Simulation summary

Task: estimate the PBEsol result for CdS on GaAs (ε = +0%) with anion-first stacking.
Answer: absolute value of the barrier strain 2.82 %

Q: What does PBEsol give for MgZn3Se3Te on +0.45%-strained Ga2In2PAs3 (cation first)?
A: The absolute value of the barrier strain is 0.417 %.

Q: What does PBEsol give for AlP on +0%-strained Ga3InAs4 (cation first)?
A: The absolute value of the barrier strain is 5.43 %.

Task: estimate the PBEsol result for ZnTe on +0.25%-strained GaInSb2 (cation first).
Answer: absolute value of the barrier strain 4.37 %

Q: What does PBEsol give for AlGaIn2As4 on +0%-strained AlGa3As2Sb2 (cation first)?
A: The absolute value of the barrier strain is 0.279 %.

Task: estimate the PBEsol result for the Si3Ge5-on-Ge heterostructure at a strain of −0.6%.
Answer: absolute value of the barrier strain 1.01 %

Task: estimate the PBEsol result for AlGaIn2As4 on +0.25%-strained AlGaAsSb (cation first).
Answer: absolute value of the barrier strain 0.659 %

Task: estimate the PBEsol result for Mg2Cd2Se3Te on +0.5%-strained In2PAs (cation first).
Answer: absolute value of the barrier strain 1.81 %

Q: What does PBEsol give for GaInAsSb on Ga3InAs4 at −0.5% strain, cation first?
A: The absolute value of the barrier strain is 5.85 %.

Q: What does PBEsol give for CdSe on +1%-strained Ga3InAs4 (cation first)?
A: The absolute value of the barrier strain is 4.24 %.

Task: estimate the PBEsol result for Ga4As3Sb on Ge at +1% strain, cation first.
Answer: absolute value of the barrier strain 0.715 %

Q: What does PBEsol give for AlInAs2 on Al3InAs2Sb2 (ε = −2%) with anion-first stacking?
A: The absolute value of the barrier strain is 0.202 %.

Task: estimate the PBEsol result for GaP on +1%-strained Si7Ge (cation first, with Ga–Si pairs).
Answer: absolute value of the barrier strain 1.49 %

Q: What does PBEsol give for CdSe on −0.65%-strained InAs (cation first)?
A: The absolute value of the barrier strain is 0.568 %.

Q: What does PBEsol give for Al4PSb3 on +0%-strained GaSb (cation first)?
A: The absolute value of the barrier strain is 2.10 %.

Task: estimate the PBEsol result for GaP on +2.2%-strained Si7Ge (cation first, with Al–Si pairs).
Answer: absolute value of the barrier strain 2.69 %

Q: What does PBEsol give for In2PAs on +0%-strained Ga2In2AsSb3 (cation first)?
A: The absolute value of the barrier strain is 3.72 %.

Task: estimate the PBEsol result for GaInAs2 on +0%-strained Ga3InAs4 (cation first).
Answer: absolute value of the barrier strain 1.82 %

Task: estimate the PBEsol result for Mg2ZnCdSe4 on +0.9%-strained GaInAs2 (cation first).
Answer: absolute value of the barrier strain 0.494 %

Task: estimate the PBEsol result for InP on +0.25%-strained InAs (cation first).
Answer: absolute value of the barrier strain 3.81 %

Task: estimate the PBEsol result for AlSb on GaSb at +0.9% strain, cation first.
Answer: absolute value of the barrier strain 0.146 %

Task: estimate the PBEsol result for cation-first AlSb/GaSb at +0% strain with Ge–Ge pairs.
Answer: absolute value of the barrier strain 0.747 %

Task: estimate the PBEsol result for GaInAsSb on +0.6%-strained InAs (cation first).
Answer: absolute value of the barrier strain 0.476 %

Q: What does PBEsol give for AlInAs2 on GaInAs2 at +0.25% strain, cation first?
A: The absolute value of the barrier strain is 0.122 %.